DFT results

With MACE-MPA-0 (machine-learned potential), we obtain for copper(II) carbodiimide in R-3m, rhombohedral (-3% uniaxial strain along [0001]) a strain energy Es of 6.290 meV per atom and an axial stress under uniaxial loading (tensile positive) of -6.590 GPa.

With SevenNet-0 (machine-learned potential), we obtain for Li14MnCuO9 in P3, trigonal (+2% biaxial strain in the (0001) plane) a strain energy Es of 2.588 meV per atom and an average of the two in-plane principal stresses (tension taken as positive) of 2.174 GPa.

Calculations on barium orthosilicate in P21/m, monoclinic (-2.4% biaxial strain in the (100) plane) with r²SCAN yield a strain energy Es of 6.298 meV per atom and an average of the two in-plane principal stresses (tension taken as positive) of -2.190 GPa.

With PET-OMat-S (machine-learned potential), we obtain for Fe2CoNiB4 in Amm2, orthorhombic (+1% biaxial strain in the (010) plane, other dimensions held) a strain energy Es of 3.146 meV per atom and an average of the two in-plane principal stresses (tension taken as positive) of 6.249 GPa.

Calculations on NbVMo4 in P21/m (-1.2% biaxial strain in the (001) plane) with PET-OMAD-S (machine-learned potential) yield a strain energy Es of 4.107 meV per atom and an average of the two in-plane principal stresses (tension taken as positive) of -3.598 GPa.

Calculations on pentatungsten trisilicide in I4/mcm, tetragonal (-0.8% biaxial strain in the (110) plane) with SevenNet-l3i5 (machine-learned potential) yield a strain energy Es of 2.317 meV per atom and an average of the two in-plane principal stresses (tension taken as positive) of -3.200 GPa.

With PET-OMat-S (machine-learned potential), we obtain for NpSn3 in Pm-3m, cubic (+1.5% biaxial strain in the (001) plane) a strain energy Es of 0.658 meV per atom and an average of the two in-plane principal stresses (tension taken as positive) of 0.418 GPa.

With ADP (force field), we obtain for Ta7Cu6 in R-3m, rhombohedral (+1.5% biaxial strain in the (0001) plane) a strain energy Es of 5.844 meV per atom and an average of the two in-plane principal stresses (tension taken as positive) of 3.978 GPa.

With GGA-PBEsol, we obtain for Y3GaSe4S2 in P1, triclinic (+3.6% biaxial strain in the (001) plane) a strain energy Es of 18.04 meV per atom and an average of the two in-plane principal stresses (tension taken as positive) of 3.274 GPa.

With r²SCAN, we obtain for Zr5Ru4In in P4/mmm, tetragonal (+2.4% uniaxial strain along [100], other dimensions held) a strain energy Es of 9.872 meV per atom and an axial stress under uniaxial loading (tensile positive) of 6.935 GPa.

Calculations on InGa4P4Sb in Imm2, orthorhombic (+2% biaxial strain in the (001) plane, other dimensions held) with GFN1-xTB (tight binding) yield a strain energy Es of 8.660 meV per atom and an average of the two in-plane principal stresses (tension taken as positive) of 2.763 GPa.

Calculations on K2In2S3Te in C2, monoclinic (+2% biaxial strain in the (010) plane) with GGA-PBEsol yield a strain energy Es of 2.804 meV per atom and an average of the two in-plane principal stresses (tension taken as positive) of 0.735 GPa.